According to r²SCAN, tetragonal Ba<sub>2</sub>F<sub>2</sub>Mn<sub>2</sub>OSe<sub>2</sub> [I4/mmm] has a gap slope with pressure of -65.3 meV/GPa, a theoretical gap slope with log volume of 4.06 eV, a theoretical least direct gap slope with log volume of 2.71 eV, a log moment slope with log volume of 0.12 and a hydrostatic bulk modulus of 62.2 GPa.